Relaxed structures from a DFT study of Y on Al's site next to Zn on Al's site in Al2O3 (R-3c)

They can include metastable forms and reference structures, such as a clean host or a free molecule. Learned potentials proposed many of the starting structures, and made any amorphous part.

A periodic cell (Al74O114YZn, charge +1, net moment 2 μB), relaxed in HSEsol:
190
Lattice="4.73 10.9236 -4.3021 7.0951 -9.5581 -4.3021 -11.8251 -1.3654 -4.3021" pbc="T T T"
O -0.725 -1.475 -11.833
O 1.638 0.117 -11.839
O -0.912 1.37 -11.845
Al -0.004 0.002 -11.005
Al 0.002 -2.731 -10.513
Al -2.353 1.373 -10.515
Al 2.355 1.367 -10.524
O -1.642 -5.341 -9.664
O -3.818 -4.081 -9.662
O 0.902 -4.094 -9.67
O -1.639 -2.841 -9.674
O 3.09 -2.841 -9.678
O -4.008 -1.251 -9.683
O 0.718 -1.258 -9.698
O 5.451 -1.247 -9.682
O -1.455 -0.016 -9.7
O 3.284 0.004 -9.691
O 0.717 1.25 -9.687
O 5.463 1.245 -9.7
O -4 1.252 -9.684
O -1.637 2.846 -9.677
O 3.105 2.84 -9.697
O -3.804 4.097 -9.677
O 0.922 4.082 -9.678
O -1.645 5.358 -9.687
Al 2.357 -1.367 -8.886
Al 4.739 2.705 -8.881
Al -0.008 -5.464 -8.837
Al -4.741 -5.448 -8.832
Al -2.369 -1.373 -8.845
Al 7.101 -1.317 -8.846
Al -4.71 2.736 -8.837
Al -0.008 2.723 -8.799
Al -2.36 6.828 -8.843
Al -4.731 -8.182 -8.358
Al -2.373 -4.1 -8.353
Al 2.332 -4.103 -8.366
Al -4.719 0.008 -8.364
Al -0.022 -0.018 -8.394
Al 4.749 -0.02 -8.395
Al 9.47 0.007 -8.367
Al -2.349 4.106 -8.36
Al 2.357 4.095 -8.386
Al -4.736 8.187 -8.349
O 1.642 -0.163 -7.585
O -0.767 1.433 -7.571
O 4.059 1.47 -7.562
O 1.527 2.674 -7.581
O -0.708 4.031 -7.553
O -0.924 -9.557 -7.542
O -3.089 -8.305 -7.542
O -5.458 -6.713 -7.528
O -0.732 -6.725 -7.535
O -3.288 -5.464 -7.521
O 1.432 -5.471 -7.521
O -5.462 -4.209 -7.529
O -0.737 -4.225 -7.52
O 3.983 -4.197 -7.521
O -3.083 -2.623 -7.525
O 1.617 -2.643 -7.539
O 6.362 -2.591 -7.518
O -5.614 -1.377 -7.525
O -0.918 -1.38 -7.531
O 3.813 -1.373 -7.535
O 8.543 -1.337 -7.518
O -3.092 -0.127 -7.534
O 6.375 -0.101 -7.535
O -5.446 1.485 -7.535
O 8.751 1.484 -7.538
O -3.294 2.736 -7.542
O 6.2 2.725 -7.539
O -5.447 3.987 -7.518
O 3.988 3.972 -7.484
O 8.745 3.987 -7.53
O -7.81 5.582 -7.515
O -3.087 5.577 -7.523
O 1.652 5.585 -7.539
O -5.642 6.823 -7.511
O -0.925 6.848 -7.536
O -3.092 8.085 -7.532
Al 2.429 1.287 -6.828
Al -7.091 -6.827 -6.684
Al -2.37 -6.832 -6.698
Al 2.35 -6.829 -6.681
Al -0.029 -2.76 -6.69
Al -4.716 -2.744 -6.689
Al 4.731 -2.732 -6.682
Al 9.47 -2.683 -6.668
Al -7.072 1.384 -6.684
Al -2.411 1.355 -6.725
Al 7.131 1.354 -6.699
Al -4.729 5.464 -6.686
Al 0.007 5.51 -6.716
Al 4.738 5.483 -6.664
Al -2.365 9.562 -6.71
Al 2.319 -1.46 -6.272
Al 4.847 2.742 -6.253
Al 2.37 -9.546 -6.223
Al -4.732 -5.473 -6.205
Al -0.008 -5.476 -6.212
Al 4.704 -5.461 -6.206
Al -7.083 -1.369 -6.194
Al -2.357 -1.365 -6.214
Al 7.096 -1.362 -6.213
Al -4.729 2.73 -6.205
Al -9.483 2.771 -6.185
Al -2.365 6.831 -6.217
Al 7.105 6.811 -6.206
Al 2.359 6.852 -6.211
Y 0.06 2.654 -5.843
O 3.224 0.031 -5.575
O 3.108 2.779 -5.544
O 3.085 -8.076 -5.373
O 0.905 -6.834 -5.363
O 5.646 -6.823 -5.394
O -1.639 -5.586 -5.368
O 3.076 -5.573 -5.364
O 7.801 -5.56 -5.367
O -8.729 -3.992 -5.375
O -4.009 -3.992 -5.378
O 0.716 -4.015 -5.369
O 5.449 -3.985 -5.386
O -6.175 -2.731 -5.381
O -1.453 -2.743 -5.377
O 3.274 -2.743 -5.38
O 0.726 -1.553 -5.377
O -8.738 -1.475 -5.391
O -3.997 -1.485 -5.375
O 5.449 -1.472 -5.373
O -6.385 0.111 -5.364
O -1.597 0.133 -5.392
O 1.256 0.99 -5.369
O -3.873 1.311 -5.396
O -8.565 1.362 -5.42
O 5.656 1.365 -5.385
O -6.382 2.619 -5.38
O -1.936 2.635 -5.36
O -4.049 4.226 -5.365
O 5.476 4.215 -5.375
O -1.445 5.468 -5.377
O 3.322 5.519 -5.358
O 5.474 6.72 -5.361
O 0.711 6.818 -5.392
O 3.091 8.319 -5.373
O 0.927 9.59 -5.379
O 0.862 4.483 -5.349
Al 4.73 -8.187 -4.543
Al -2.371 -4.102 -4.54
Al 2.356 -4.107 -4.53
Al 0.024 -0.125 -4.489
Al -9.461 -0.001 -4.545
Al -4.75 -0.021 -4.543
Al 4.798 0 -4.493
Al -2.432 4.148 -4.515
Al 2.402 4.247 -4.462
Al 4.726 8.186 -4.523
Al 2.376 -6.824 -4.06
Al -0.002 -2.777 -4.055
Al -4.724 -2.728 -4.068
Al 4.721 -2.735 -4.057
Al -7.096 1.364 -4.062
Al -2.418 1.374 -4.07
Al 0.009 5.541 -4.058
Al 4.766 5.486 -4.049
Zn 2.343 1.345 -3.71
O -0.673 1.31 -3.352
O 1.552 3.005 -3.282
O -0.922 4.107 -3.277
O 1.637 -5.367 -3.214
O -0.918 -4.107 -3.217
O 3.811 -4.1 -3.226
O 1.638 -2.878 -3.214
O -3.087 -2.839 -3.233
O -5.451 -1.254 -3.233
O -0.755 -1.286 -3.227
O 3.997 -1.241 -3.239
O -3.283 0.005 -3.23
O -5.462 1.254 -3.219
O 4.139 1.258 -3.246
O -3.114 2.851 -3.188
O 3.816 4.107 -3.236
O 1.65 5.434 -3.181
O 1.369 -0.163 -3.146
Al -2.378 -1.364 -2.391
Al 2.374 -1.423 -2.357
Al -0.031 2.761 -2.375
Al 0.016 -0.041 -1.873
O -1.631 -0.09 -1.098
O 0.729 1.486 -1.114
O 0.919 -1.393 -1.028

A periodic cell (Al74O114YZn, net moment 1 μB), relaxed in HSEsol:
190
Lattice="4.73 10.9236 -4.3021 7.0951 -9.5581 -4.3021 -11.8251 -1.3654 -4.3021" pbc="T T T"
O -0.725 -1.475 -11.831
O 1.638 0.117 -11.837
O -0.914 1.369 -11.843
Al -0.002 0.004 -10.999
Al 0.002 -2.729 -10.516
Al -2.356 1.369 -10.512
Al 2.357 1.371 -10.521
O -1.642 -5.344 -9.668
O -3.817 -4.081 -9.664
O 0.903 -4.094 -9.674
O -1.638 -2.841 -9.676
O 3.089 -2.839 -9.676
O 0.72 -1.258 -9.694
O -4.005 -1.25 -9.683
O 5.449 -1.245 -9.68
O -1.453 -0.016 -9.699
O 3.286 0.003 -9.695
O 0.716 1.248 -9.691
O -3.999 1.253 -9.68
O 5.459 1.253 -9.693
O -1.637 2.846 -9.678
O 3.108 2.842 -9.706
O -3.807 4.095 -9.678
O 0.922 4.086 -9.683
O -1.647 5.358 -9.688
Al 2.359 -1.357 -8.878
Al 4.739 2.731 -8.855
Al -4.736 -5.451 -8.834
Al -0.008 -5.466 -8.842
Al -2.366 -1.371 -8.845
Al 7.097 -1.321 -8.843
Al -4.723 2.732 -8.843
Al 0.001 2.727 -8.797
Al -2.363 6.827 -8.842
Al -4.73 -8.184 -8.36
Al -2.37 -4.103 -8.36
Al 2.334 -4.1 -8.37
Al -4.722 0.004 -8.367
Al -0.007 -0.011 -8.381
Al 4.744 -0.005 -8.389
Al 9.467 0.008 -8.363
Al -2.352 4.102 -8.362
Al 2.377 4.089 -8.377
Al -4.736 8.19 -8.353
O 1.66 -0.15 -7.579
O -0.776 1.434 -7.575
O 4.048 1.469 -7.559
O 1.511 2.679 -7.598
O -0.715 4.036 -7.556
O 4.026 3.993 -7.553
O -0.923 -9.558 -7.542
O -3.089 -8.305 -7.541
O -5.459 -6.715 -7.528
O -0.73 -6.723 -7.537
O -3.288 -5.464 -7.526
O 1.436 -5.468 -7.527
O -5.459 -4.212 -7.529
O -0.733 -4.223 -7.526
O 3.985 -4.197 -7.524
O -3.079 -2.626 -7.525
O 1.618 -2.642 -7.54
O 6.369 -2.598 -7.519
O -5.601 -1.386 -7.524
O -0.915 -1.378 -7.529
O 3.819 -1.373 -7.534
O 8.544 -1.34 -7.517
O -3.093 -0.129 -7.533
O 6.373 -0.102 -7.533
O -5.447 1.482 -7.532
O 8.743 1.485 -7.533
O -3.298 2.735 -7.541
O 6.187 2.732 -7.528
O -5.452 3.987 -7.522
O 8.744 3.986 -7.528
O -7.809 5.582 -7.521
O -3.09 5.577 -7.524
O 1.653 5.585 -7.542
O -5.642 6.825 -7.513
O -0.925 6.846 -7.534
O -3.091 8.084 -7.53
Al 2.44 1.339 -6.752
Al -7.092 -6.829 -6.685
Al -2.37 -6.831 -6.695
Al 2.349 -6.827 -6.679
Al -0.028 -2.762 -6.689
Al -4.714 -2.748 -6.689
Al 4.735 -2.732 -6.683
Al 9.471 -2.696 -6.677
Al -7.078 1.374 -6.685
Al -2.412 1.353 -6.722
Al 7.103 1.371 -6.694
Al -4.732 5.462 -6.69
Al 0.009 5.506 -6.713
Al 4.736 5.461 -6.69
Al -2.367 9.564 -6.704
Al 2.314 -1.45 -6.271
Al 2.366 -9.545 -6.216
Al -4.731 -5.476 -6.206
Al -0.007 -5.48 -6.215
Al 4.709 -5.463 -6.208
Al -7.083 -1.368 -6.19
Al -2.358 -1.366 -6.213
Al 7.099 -1.358 -6.213
Al -4.732 2.727 -6.209
Al 4.737 2.745 -6.22
Al -9.485 2.767 -6.217
Al -2.364 6.831 -6.215
Al 2.364 6.839 -6.206
Al 7.1 6.813 -6.209
Y 0.066 2.658 -5.849
O 3.228 0 -5.553
O 3.078 2.665 -5.467
O 3.089 -8.079 -5.37
O 0.922 -6.833 -5.382
O 5.645 -6.825 -5.391
O -1.644 -5.578 -5.385
O 3.083 -5.574 -5.365
O 7.802 -5.56 -5.366
O -8.731 -3.992 -5.375
O -4.01 -3.993 -5.378
O 0.717 -4.022 -5.371
O 5.452 -3.987 -5.387
O -6.174 -2.732 -5.377
O -1.456 -2.746 -5.379
O 3.275 -2.748 -5.385
O 0.722 -1.569 -5.374
O -8.738 -1.482 -5.38
O -3.997 -1.487 -5.371
O 5.454 -1.476 -5.371
O -6.379 0.108 -5.352
O -1.61 0.126 -5.386
O 1.179 0.952 -5.399
O -3.875 1.311 -5.394
O -8.562 1.364 -5.414
O 5.654 1.366 -5.381
O -6.378 2.617 -5.378
O -1.932 2.631 -5.357
O -4.047 4.226 -5.368
O 5.464 4.212 -5.377
O 0.868 4.482 -5.351
O -1.443 5.467 -5.378
O 3.324 5.499 -5.371
O 5.471 6.719 -5.368
O 0.713 6.818 -5.394
O 3.089 8.315 -5.371
O 0.925 9.588 -5.376
Al 4.73 -8.19 -4.54
Al -2.371 -4.106 -4.54
Al 2.36 -4.11 -4.532
Al 0.022 -0.128 -4.489
Al -9.461 0.002 -4.549
Al -4.748 -0.021 -4.537
Al 4.8 0.002 -4.485
Al -2.426 4.148 -4.516
Al 2.446 4.135 -4.531
Al 4.727 8.184 -4.528
Al 2.371 -6.831 -4.055
Al -0.001 -2.78 -4.056
Al -4.724 -2.73 -4.065
Al 4.723 -2.736 -4.059
Al -7.096 1.363 -4.063
Al -2.417 1.371 -4.067
Al 0.038 5.529 -4.054
Al 4.752 5.478 -4.061
Zn 2.38 1.366 -3.814
O -0.688 1.299 -3.332
O 1.543 2.989 -3.265
O -0.922 4.104 -3.276
O 1.647 -5.362 -3.218
O -0.918 -4.106 -3.221
O 3.815 -4.101 -3.227
O 1.641 -2.876 -3.217
O -3.088 -2.84 -3.232
O -5.451 -1.257 -3.226
O -0.756 -1.291 -3.226
O 4.004 -1.253 -3.232
O 1.377 -0.147 -3.153
O -3.285 0.001 -3.226
O 4.151 1.229 -3.206
O -5.459 1.253 -3.218
O -3.114 2.851 -3.189
O 3.822 4.1 -3.231
O 1.664 5.421 -3.19
Al -2.378 -1.369 -2.387
Al 2.372 -1.41 -2.365
Al -0.025 2.754 -2.374
Al 0.02 -0.034 -1.884
O -1.631 -0.095 -1.094
O 0.724 1.484 -1.101
O 0.916 -1.391 -1.032

A periodic cell (Al74O114YZn, charge -1), relaxed in HSEsol:
190
Lattice="4.73 10.9236 -4.3021 7.0951 -9.5581 -4.3021 -11.8251 -1.3654 -4.3021" pbc="T T T"
O -0.722 -1.553 -11.809
O 1.642 0.109 -11.829
O -1.028 1.051 -11.728
Al 0.012 -0.108 -10.939
Al -2.413 1.29 -10.573
Al -0.006 -2.773 -10.515
Al 2.419 1.362 -10.509
O -1.631 -5.347 -9.679
O -3.804 -4.072 -9.689
O 0.924 -4.107 -9.674
O -1.641 -2.854 -9.669
O 3.087 -2.844 -9.675
O 0.726 -1.286 -9.665
O 5.454 -1.262 -9.681
O 3.284 -0.015 -9.675
O -4.022 1.246 -9.659
O 5.442 1.241 -9.675
O 0.737 1.257 -9.699
O -1.619 2.839 -9.726
O -3.827 4.123 -9.65
O 0.899 4.08 -9.734
O -4.037 -1.274 -9.634
O -1.456 -0.038 -9.603
O 3.113 2.848 -9.641
O -1.657 5.378 -9.633
Al -4.74 -5.404 -8.876
Al 0.007 -5.468 -8.839
Al -2.381 -1.382 -8.825
Al 2.364 -1.372 -8.834
Al 7.101 -1.362 -8.843
Al -4.726 2.729 -8.841
Al -0.006 2.722 -8.844
Al 4.753 2.74 -8.834
Al -2.372 6.845 -8.828
Al -2.36 -4.101 -8.367
Al 2.369 -4.096 -8.366
Al -4.727 0.006 -8.36
Al 4.722 0.001 -8.367
Al -2.361 4.106 -8.357
Al 2.373 4.084 -8.361
Al -4.739 8.184 -8.366
Al -0.023 -0.007 -8.347
Al 9.455 0.028 -8.346
Y -4.8 -8.224 -8.098
O -0.849 -9.614 -7.547
O -2.812 -8.313 -7.498
O -0.691 -6.7 -7.528
O -5.609 -6.429 -7.495
O -3.29 -5.466 -7.533
O 1.455 -5.451 -7.528
O -0.722 -4.208 -7.523
O 4.005 -4.192 -7.539
O -5.441 -4.1 -7.548
O -3.077 -2.622 -7.515
O 1.641 -2.622 -7.528
O 6.37 -2.617 -7.536
O -0.914 -1.376 -7.503
O 3.802 -1.363 -7.531
O 8.536 -1.371 -7.532
O -5.657 -1.339 -7.518
O -3.096 -0.118 -7.506
O 1.633 -0.111 -7.534
O 6.343 -0.127 -7.522
O 8.636 1.376 -7.456
O -5.452 1.483 -7.525
O -0.723 1.481 -7.526
O 4.003 1.474 -7.524
O -3.273 2.732 -7.534
O 1.443 2.729 -7.537
O 6.162 2.738 -7.517
O -5.451 3.981 -7.526
O -0.721 3.983 -7.537
O 4.001 3.988 -7.514
O 8.724 4.028 -7.467
O -7.813 5.541 -7.519
O -3.09 5.575 -7.513
O 1.635 5.563 -7.544
O -5.643 6.813 -7.524
O -0.916 6.836 -7.525
O -3.094 8.071 -7.523
Al -7.171 -6.781 -6.651
Al -2.308 -6.794 -6.672
Al 2.345 -6.833 -6.694
Al -4.723 -2.687 -6.691
Al 0.004 -2.732 -6.687
Al 4.729 -2.715 -6.694
Al 9.456 -2.728 -6.702
Al 7.048 1.348 -6.679
Al -7.091 1.365 -6.695
Al -2.367 1.363 -6.689
Al 2.363 1.363 -6.694
Al -4.727 5.456 -6.691
Al -0.004 5.463 -6.699
Al 4.733 5.459 -6.694
Al -2.343 9.534 -6.691
Al 2.35 -9.57 -6.218
Al -4.761 -5.403 -6.212
Al 0.013 -5.447 -6.211
Al 4.714 -5.43 -6.248
Al -7.088 -1.363 -6.218
Al -2.354 -1.365 -6.204
Al 2.361 -1.364 -6.211
Al 7.09 -1.356 -6.218
Al -9.45 2.745 -6.227
Al -4.728 2.731 -6.213
Al 0 2.731 -6.215
Al 4.721 2.738 -6.213
Al -2.368 6.821 -6.21
Al 2.365 6.809 -6.213
Al 7.071 6.844 -6.21
O 5.658 -6.739 -5.515
O 2.927 -8.066 -5.415
O 0.885 -6.794 -5.368
O -1.643 -5.568 -5.379
O 3.089 -5.561 -5.379
O 7.845 -5.473 -5.447
O -8.737 -3.984 -5.372
O -4.004 -3.972 -5.372
O 0.727 -3.976 -5.376
O 5.441 -3.942 -5.399
O -6.175 -2.718 -5.367
O -1.448 -2.739 -5.375
O 3.273 -2.721 -5.376
O -8.72 -1.495 -5.384
O -3.999 -1.471 -5.372
O 0.724 -1.478 -5.388
O 5.441 -1.458 -5.389
O -6.361 0.111 -5.392
O -1.639 0.114 -5.378
O 3.084 0.115 -5.384
O -8.519 1.367 -5.393
O -3.808 1.367 -5.382
O 0.916 1.364 -5.385
O 5.631 1.371 -5.373
O -6.365 2.623 -5.382
O -1.64 2.618 -5.388
O 3.083 2.619 -5.383
O -4.002 4.21 -5.384
O 0.728 4.21 -5.397
O 5.457 4.208 -5.373
O 3.286 5.446 -5.389
O -1.449 5.463 -5.395
O 0.718 6.712 -5.39
O 5.446 6.711 -5.374
O 3.082 8.246 -5.373
O 0.913 9.553 -5.384
Zn 4.698 -8.227 -4.751
Al -9.411 -0.019 -4.565
Al -2.357 4.096 -4.553
Al -2.365 -4.096 -4.536
Al 2.367 -4.095 -4.535
Al -4.727 0.008 -4.54
Al -0.001 -0.005 -4.543
Al 4.722 0.008 -4.541
Al 2.362 4.096 -4.547
Al 4.713 8.183 -4.54
Al 2.398 -6.836 -4.057
Al -4.724 -2.73 -4.061
Al -0.001 -2.737 -4.068
Al 4.731 -2.715 -4.062
Al -7.093 1.358 -4.068
Al -2.36 1.37 -4.053
Al 2.357 1.368 -4.064
Al 0.005 5.471 -4.075
Al 4.733 5.451 -4.065
O -0.716 -1.271 -3.256
O 1.458 -0.021 -3.253
O -5.464 1.249 -3.255
O -3.112 2.853 -3.254
O -0.917 4.118 -3.279
O 1.658 5.368 -3.261
O 1.641 -5.348 -3.222
O -0.917 -4.109 -3.235
O 3.776 -4.053 -3.213
O -3.085 -2.853 -3.23
O 1.626 -2.839 -3.223
O -5.439 -1.262 -3.224
O 4.005 -1.244 -3.23
O -3.276 0.002 -3.218
O -0.715 1.249 -3.235
O 3.998 1.258 -3.23
O 1.644 2.855 -3.245
O 3.818 4.092 -3.232
Al -2.348 -1.387 -2.383
Al 2.37 -1.369 -2.394
Al 0.003 2.761 -2.383
Al 0.023 -0.018 -1.928
O 0.801 1.438 -1.151
O 0.931 -1.385 -1.076
O -1.575 -0.263 -1.113
